compound & system & theory & remark & initial-state Y 3d binding-energy shift from the perfect crystal (one atom 2.3 Å from the defect's centre, the lower in value of 2 sorts there) [eV] & initial-state Y 3d binding-energy shift from the perfect crystal (mean over 2 atoms 2.3 Å from the defect's centre, the higher in value of 2 sorts there) [eV] & initial-state Y 3d binding-energy shift from the perfect crystal (one atom 2.4 Å from the defect's centre) [eV] \\
\hline
bixbyite Y2O3 & V_{O} center, charge state 0 & r²SCAN & such values missed their lab check, which had only other elements & -0.06 & 0.06 & 0.01 \\